Calculated properties

S1 Sc2 Te2 in Cm / MACE-MPA-0+D3(BJ) (machine-learned potential) / G_H 13.45 GPa / VRH-averaged elastic modulus E 34.69 GPa / Poisson's ratio (Voigt–Reuss–Hill average) 0.289
Ba3 O6 V2 in I4/mmm / MACE-MPA-0 (machine-learned potential) / G_H 32.81 GPa / VRH-averaged elastic modulus E 86.27 GPa / elastic stiffness constant C11 107.0 GPa / elastic stiffness constant C12 82.63 GPa / elastic stiffness constant C13 47.23 GPa / elastic stiffness constant C33 130.6 GPa
HgMg3S3Te in P3m1 / MACE-MPA-0 (machine-learned potential) / G_H 15.24 GPa / VRH-averaged elastic modulus E 41.22 GPa / elastic stiffness constant C11 68.08 GPa / elastic stiffness constant C12 37.03 GPa / elastic stiffness constant C13 33.50 GPa / elastic stiffness constant C33 74.48 GPa
Zr2MoC2 in P4/mbm / PET-OMAD-S (machine-learned potential) / G_H 138.5 GPa / VRH-averaged elastic modulus E 344.7 GPa / elastic stiffness constant C11 424.6 GPa / elastic stiffness constant C12 125.7 GPa / elastic stiffness constant C13 131.1 GPa / elastic stiffness constant C33 394.6 GPa
MoPd12 in Im-3 / PET-OMat-S (machine-learned potential) / G_H 46.13 GPa / VRH-averaged elastic modulus E 125.8 GPa / elastic stiffness constant C11 231.1 GPa / elastic stiffness constant C12 115.8 GPa / elastic stiffness constant C44 39.74 GPa / Poisson's ratio (Voigt–Reuss–Hill average) 0.364
Cl2 I2 K2 Mg1 in I4/mmm, P = 1.5 GPa / r²SCAN / G_H 13.44 GPa / VRH-averaged elastic modulus E 34.79 GPa / elastic stiffness constant C11 53.70 GPa / elastic stiffness constant C12 22.00 GPa / elastic stiffness constant C13 14.06 GPa
Hg1 Se7 Zn6 in R3m / PET-MAD-S 1.6 (machine-learned potential) / G_H 26.02 GPa / VRH-averaged elastic modulus E 67.90 GPa / elastic stiffness constant C11 96.57 GPa / elastic stiffness constant C12 38.58 GPa / elastic stiffness constant C13 35.45 GPa / elastic stiffness constant C33 110.0 GPa
As1 N5 Sc6 in P31m / SevenNet-l3i5 (machine-learned potential) / G_H 28.45 GPa / VRH-averaged elastic modulus E 78.57 GPa / elastic stiffness constant C11 152.7 GPa / elastic stiffness constant C12 106.5 GPa / elastic stiffness constant C13 94.79 GPa / elastic stiffness constant C33 114.6 GPa
F6 Sc1 Tl1 in R3̄ / SevenNet-0 (machine-learned potential) (remark: doubtful: it relaxed to a cell whose proportions differ from the given one's by over 8%) / G_H 24.28 GPa / VRH-averaged elastic modulus E 56.92 GPa / elastic stiffness constant C11 54.70 GPa / elastic stiffness constant C12 2.89 GPa / elastic stiffness constant C13 23.88 GPa / elastic stiffness constant C33 56.28 GPa
Ba1 Co4 O8 Sr1 in P3̄1m / PET-OMat-S (machine-learned potential) (remark: not the ground state) / G_H 15.73 GPa / VRH-averaged elastic modulus E 44.26 GPa / elastic stiffness constant C11 103.1 GPa / elastic stiffness constant C12 91.31 GPa / elastic stiffness constant C13 52.81 GPa / elastic stiffness constant C33 116.0 GPa
Cd3Y2O6 in R3m / MACE-MPA-0 (machine-learned potential) / G_H 27.35 GPa / VRH-averaged elastic modulus E 75.48 GPa / elastic stiffness constant C11 160.5 GPa / elastic stiffness constant C12 107.6 GPa / elastic stiffness constant C13 67.37 GPa / elastic stiffness constant C33 147.8 GPa
Ca1 Na3 Se4 Y1 in P4̄3m / PET-OMat-S (machine-learned potential) / G_H 9.49 GPa / VRH-averaged elastic modulus E 26.03 GPa / elastic stiffness constant C11 46.83 GPa / elastic stiffness constant C12 27.14 GPa / elastic stiffness constant C44 9.26 GPa / Poisson's ratio (Voigt–Reuss–Hill average) 0.371
Co3Ge2Te2 in R-3m / MACE-MPA-0 (machine-learned potential) (remark: doubtful: it relaxed to a cell whose proportions differ from the given one's by over 8%) / G_H 40.91 GPa / VRH-averaged elastic modulus E 103.0 GPa / elastic stiffness constant C11 155.1 GPa / elastic stiffness constant C12 66.85 GPa / elastic stiffness constant C13 50.93 GPa / elastic stiffness constant C33 66.06 GPa
Al4 Ca1 Pt6 Sr1 in P6/mmm / HSE / G_H 75.31 GPa / VRH-averaged elastic modulus E 191.6 GPa / elastic stiffness constant C11 235.3 GPa / elastic stiffness constant C12 67.77 GPa / elastic stiffness constant C13 100.2 GPa / elastic stiffness constant C33 264.3 GPa
Co2 Ge3 Ti3 W1 in Amm2 / SevenNet-l3i5 (machine-learned potential) / G_H 45.22 GPa / VRH-averaged elastic modulus E 124.8 GPa / Poisson's ratio (Voigt–Reuss–Hill average) 0.380 / polycrystalline longitudinal sound velocity 5.267 km s⁻¹ / isotropic aggregate V_S 2.317 km s⁻¹ / elastic-constant Debye temperature T_D 319.2 K
Al3 Nb2 Ni1 in R3̄m / MACE-MPA-0 (machine-learned potential) / G_H 100.1 GPa / VRH-averaged elastic modulus E 249.0 GPa / elastic stiffness constant C11 304.4 GPa / elastic stiffness constant C12 91.15 GPa / elastic stiffness constant C13 95.60 GPa / elastic stiffness constant C33 287.2 GPa
Co3 Cu3 Sn2 in Pmmm / PET-OMat-S (machine-learned potential) / G_H 39.72 GPa / VRH-averaged elastic modulus E 108.2 GPa / Poisson's ratio (Voigt–Reuss–Hill average) 0.362 / polycrystalline longitudinal sound velocity 4.447 km s⁻¹ / isotropic aggregate V_S 2.070 km s⁻¹ / elastic-constant Debye temperature T_D 291.1 K
Au1 Ir1 S4 in P2/m / PET-MAD-S 1.6 (machine-learned potential) / G_H 47.84 GPa / VRH-averaged elastic modulus E 114.4 GPa / Poisson's ratio (Voigt–Reuss–Hill average) 0.196 / polycrystalline longitudinal sound velocity 4.085 km s⁻¹ / isotropic aggregate V_S 2.512 km s⁻¹ / elastic-constant Debye temperature T_D 309.9 K
Pb3Sn2HgTe6 in C2/m / MACE-MPA-0 (machine-learned potential) / G_H 14.22 GPa / VRH-averaged elastic modulus E 37.70 GPa / Poisson's ratio (Voigt–Reuss–Hill average) 0.325 / polycrystalline longitudinal sound velocity 2.697 km s⁻¹ / isotropic aggregate V_S 1.373 km s⁻¹ / elastic-constant Debye temperature T_D 142.1 K
B4 P3 Sb1 in Amm2 / GGA-PBEsol / G_H 130.0 GPa / VRH-averaged elastic modulus E 301.1 GPa / Poisson's ratio (Voigt–Reuss–Hill average) 0.158 / empirically predicted hardness H_V 19.63 GPa / polycrystalline longitudinal sound velocity 8.835 km s⁻¹
Co4 Cr3 Sn2 in P3̄m1 / PET-OMat-S (machine-learned potential) (remark: not the ground state) / G_H 58.29 GPa / VRH-averaged elastic modulus E 155.9 GPa / elastic stiffness constant C11 260.1 GPa / elastic stiffness constant C12 114.0 GPa / elastic stiffness constant C13 96.04 GPa / elastic stiffness constant C33 303.6 GPa
Rb2InBiI6 in R3 / MACE-MPA-0 (machine-learned potential) / G_H 3.80 GPa / VRH-averaged elastic modulus E 10.31 GPa / elastic stiffness constant C11 19.34 GPa / elastic stiffness constant C12 10.93 GPa / elastic stiffness constant C13 10.41 GPa / elastic stiffness constant C33 11.28 GPa
SrPdTl in P-62m / PET-OMat-S (machine-learned potential) / G_H 20.21 GPa / VRH-averaged elastic modulus E 52.83 GPa / elastic stiffness constant C11 72.82 GPa / elastic stiffness constant C12 35.73 GPa / elastic stiffness constant C13 34.67 GPa / elastic stiffness constant C33 57.98 GPa
Mo5 W3 in Imm2 / PET-OMAD-S (machine-learned potential) / G_H 103.4 GPa / VRH-averaged elastic modulus E 275.6 GPa / Poisson's ratio (Voigt–Reuss–Hill average) 0.332 / polycrystalline longitudinal sound velocity 5.455 km s⁻¹ / isotropic aggregate V_S 2.734 km s⁻¹ / elastic-constant Debye temperature T_D 366.4 K
O9 Pb3 Ta1 Ti2 in P3̄m1 / MACE-MPA-0 (machine-learned potential) / G_H 73.15 GPa / VRH-averaged elastic modulus E 190.3 GPa / elastic stiffness constant C11 260.3 GPa / elastic stiffness constant C12 110.3 GPa / elastic stiffness constant C13 106.7 GPa / elastic stiffness constant C33 267.4 GPa
S1 Se1 Si4 Te2 Zr4 in Aem2 / MACE-MPA-0 (machine-learned potential) (remark: doubtful: it relaxed to a cell whose proportions differ from the given one's by over 8%) / G_H 46.21 GPa / VRH-averaged elastic modulus E 113.6 GPa / highest zone-center phonon frequency of the computed cell 292.2 cm^-1 / energy relative to the I4mm ordering -0.958 meV per atom / Poisson's ratio (Voigt–Reuss–Hill average) 0.230 / polycrystalline longitudinal sound velocity 4.856 km s⁻¹
Pt1 S6 Sn2 in P3̄m1 / rev-vdW-DF2 / G_H 25.06 GPa / VRH-averaged elastic modulus E 62.14 GPa / elastic stiffness constant C11 145.2 GPa / elastic stiffness constant C12 40.66 GPa / elastic stiffness constant C13 18.92 GPa
Na2BrI in Imma / GGA-PBEsol / G_H 10.49 GPa / VRH-averaged elastic modulus E 26.65 GPa / Poisson's ratio (Voigt–Reuss–Hill average) 0.270 / polycrystalline longitudinal sound velocity 3.053 km s⁻¹ / isotropic aggregate V_S 1.714 km s⁻¹
Ga2 Mg2 S2 Se3 in P3̄m1 / DFT-LDA / G_H 24.39 GPa / VRH-averaged elastic modulus E 62.29 GPa / elastic stiffness constant C11 101.6 GPa / elastic stiffness constant C12 39.01 GPa / elastic stiffness constant C13 20.78 GPa
Cu4 La1 Sn2 in I4/mcm / PET-OMat-S (machine-learned potential) / G_H 38.25 GPa / VRH-averaged elastic modulus E 99.96 GPa / elastic stiffness constant C11 150.0 GPa / elastic stiffness constant C12 35.62 GPa / elastic stiffness constant C13 56.30 GPa / elastic stiffness constant C33 190.0 GPa
Ru3Ag2NiAl2 in P4/mmm / PET-OMat-S (machine-learned potential) / G_H 46.47 GPa / VRH-averaged elastic modulus E 126.4 GPa / elastic stiffness constant C11 193.4 GPa / elastic stiffness constant C12 109.9 GPa / elastic stiffness constant C13 144.0 GPa / elastic stiffness constant C33 171.3 GPa
GeO2 in Pa-3 / DFT-LDA / G_H 157.7 GPa / VRH-averaged elastic modulus E 392.4 GPa / elastic stiffness constant C11 455.1 GPa / elastic stiffness constant C12 155.7 GPa / elastic stiffness constant C44 163.2 GPa; vs experimental value: GeO2 (amorphous): shear modulus 18 GPa, Young's modulus 43 GPa